First-principles data

Compound; Symmetry; System; Theory; Result
SnLaMg; P-62m; substitutional Zr impurity at the La site, substituted fraction x = 1/9; HSE06; energy of substitution 1.55 eV
h-Al2Ti; -; substitutional Ag impurity at the Al site (site 1 of 3), substituted fraction x = 1/24; HSE03; electronic density of states near the Fermi level (within about 0.4 eV) 0.395 states/eV per atom
MgTe; R-3m; sheet, 1 layer; rVV10; ionisation energy 6.03 eV
La2IrGe3; P6/mmm; Hf substituting for La (next to 12 Ge), 1 in 8; rev-vdW-DF2; energy of substitution 2.36 eV